Within r²SCAN, Zr2Te3SeCl4 in Cm (+3% shear strain between [100] and [010]) is found to have an energy relative to the unstrained cell of 2.073 meV/atom and a shear stress of 0.737 GPa.
ordered Sr₀.₇₅Ca₀.₂₅S in #65 was studied in MACE-MPA-0+D3(BJ) (machine-learned potential), where its volume equals 26 Å³/atom.
TiGaSi in #63 was studied in HISS, where its elastic Debye temperature equals 585.4 K.
Within rVV10, laitakarite (Bi₄Se₃) (under uniaxial strain of -3% in the [1-100] direction) (remark: without LO-TO splitting) is found to have a highest zone-center phonon frequency of 156 cm-1.
Within r²SCAN, MgSc₂Pd₃ in #123 is found to have a phonon-limited resistivity at 300 K of 11 μΩ cm.
SrPd2Ga3 in P6/mmm was studied in LDA, where its density of states within about 0.2 eV of the Fermi level equals 0.551 states/eV per atom.
Within PBEsol, TiPd5Si4 in P4/mmm is found to have a formation energy of -0.4 eV/atom.
Within BEEF-vdW, Ba₂MgO₃ in #71 (remark: doubtful) is found to have a hole mass (harmonic mean over directions) of 1.542 m_e.
Within r²SCAN+rVV10, LiRh₂Si in #71 is found to have a volume of 12 Å³/atom.
Ta₆AlSn in #200 was studied in r²SCAN, where its formation energy equals -0.1 eV/atom.
RaAuSF in #129 (with the lattice vectors of RaAgSF) was studied in PBEsol+SOC (remark: doubtful: the gap is so narrow that the bands may be crossed or inverted), where its computed band gap equals 0.1 eV.
CuS (copper(II) sulfide) in #186 (+2.4% equibiaxial strain in (0001)) was studied in PBEsol, where its lowest optical phonon at the zone centre (negative if imaginary) equals 20.16 cm⁻¹.